ωB97M-V/SMD//B3LYP-D4 with no outer waters predicts that [Ge(C4H4O5)(OH)3]- (solvent: water) (trigonal bipyramidal, singlet, ligand bound by 1 alcohol O and 1 carboxyl O, protonated at carboxyl O; ligand, in any protonation state: L-malate) has an IAO-derived charge on the germanium atom of 1.72 e, an intrinsic atomic orbital charge on the L-malate ligand of -1.22 e, an IAO group charge averaged over the hydroxide ligands of -0.50 e and an IAO charge on the most positive H of 0.406 e.